Calculated properties

Te (tellurium) in Pm-3m, cubic, started as R-3m; hybrid DFT (HSE06); calculated E_g: 0.00 eV [experimental value: Te (trigonal): band gap = 0.33 eV (thermal gap)]